DFT results

Formula, Symmetry, Case, Functional, Remark, Result
orthorhombic YF3, Pnma, (010) surface, DFT-r2SCAN, -, surface energy 0.7 J m⁻²
scandium indium sulfide Sc₃InS₆, "R3, no. 146", -, DFT-r2SCAN, -, c-axis lattice thermal conductivity at 300 K from the Boltzmann transport equation with r2SCAN 3.13 W m⁻¹ K⁻¹
beta-arsenic telluride, -, -, Boltzmann equation in r2SCAN+rVV10, -, mean fractional phonon linewidth at T = 300 K from r²SCAN Boltzmann transport calculations 38.00 %
manganese nickel phosphide MnNiP, "Pnma, no. 62", -, DFT-r2SCAN, -, bulk modulus 138 GPa
copper manganese gallium selenide CuMnGaSe₃, "Cc, no. 9", -, DFT-r2SCAN, -, cell volume per atom 23 Å^3/atom
Th2Cu2Sn, Cmmm, -, DFT-r2SCAN, -, formation energy from the elements -0.4 eV/atom
lithium triniobate, "P2₁/c, no. 14", (101)-oriented surface, DFT-r2SCAN, -, surface energy 0.9 J m⁻²
monoclinic CuMnO₂, -, -, Boltzmann equation in r2SCAN+U, without scattering by spins, "ratio of κph along the most conductive direction to that along the least conductive (300 K, Boltzmann equation, r²SCAN+U) 3.00; κ_lat along the lowest-conductivity axis (T = 300 K, BTE, r²SCAN+U) 10.39 W m⁻¹ K⁻¹; Tr(κph)/3 at 300 K from the phonon Boltzmann equation at the r2SCAN+U level 23.69 W m⁻¹ K⁻¹; orientationally averaged lattice contribution to the thermal conductivity for a crystallite size of 50 nm at 300 K (DFT+U, r2SCAN functional) 10.2 W m⁻¹ K⁻¹"
barium uranium arsenide Ba₂UAs₃, "C2/m, no. 12", -, DFT-r2SCAN, -, cell volume per atom 32 Å^3/atom
strontium nickel oxide SrNi₄O₈, "R3̄m, no. 166", element: Ni, PBEsol+U+V (U and V by linear response), -, largest atomic magnetic moment from PBEsol+U+V 1.68 Bohr magnetons
lutetium zinc gallium oxide LuZnGaO₄, "R3m, no. 160", -, Boltzmann equation in the hybrid HSE06, -, "fractional contribution of the wave-like channel to κph at T = 300 K (BTE, HSE06 force constants) 2.76 %; ratio of κL along the most conductive direction to that along the least conductive at 300 K (Boltzmann transport, HSE06) 1.12; lowest directional lattice thermal conductivity at 300 K from the Boltzmann transport equation with HSE06 10.43 W m⁻¹ K⁻¹; phonon ⟨Γ/ω⟩ at 300 K (HSE06, BTE) 4.07 %; direction-averaged lattice thermal conductivity κ_lat at 300 K from the HSE06 phonon BTE 10.84 W m⁻¹ K⁻¹; average lattice thermal conductivity at 300 K for a grain size of 20 nm (HSE06) 3.01 W m⁻¹ K⁻¹"
Sc₂SO₆, "P2₁2₁2₁, no. 19", -, DFT-r2SCAN, -, "lattice contribution to the thermal conductivity at 300 K, maximized over direction (Boltzmann equation, r2SCAN functional) 5.51 W m⁻¹ K⁻¹"